Computed values

With GGA-PBEsol, we obtain for PdCoFe (I4mm) a calculated VBM–CBM gap of 0.00 eV.
Calculations on a thin (110)-oriented layer of Au (about 13 Å thick, with Pd for the outermost Au) with GGA-PBEsol yield a calculated VBM–CBM gap of 0.00 eV.
Calculations on GaScN₂ (Pmn2₁) with GGA-PBE yield a calculated VBM–CBM gap of 2.87 eV.
Experimentally, CaO (Fm-3m) has a band gap of 7.0 eV. Calculations on lime (CaO) with r2SCAN meta-GGA yield a calculated VBM–CBM gap of 4.18 eV.